Calculated properties

We ran r2SCAN+rVV10 on tetragonal (P42/nmc) Hf0.5Zr0.5O2 with Pb on 6.25% of the cation sites and compensating vacancies on 3.12% of the O sites (stress-free, one quasi-random Hf15Zr15Pb2O62 cell) (remark: the tetragonal cell is distorted, and is tetragonal only on average) and found that its effective number of nearest neighbors of Pb is 6.0, its average bond length l$_{av}$ of Pb is 2.443 angstrom, its effective number of nearest neighbors of Hf is 6.5, its average bond length l$_{av}$ of Hf is 2.122 angstrom, its effective number of nearest neighbors of Zr is 6.8 and its average bond length l$_{av}$ of Zr is 2.158 angstrom.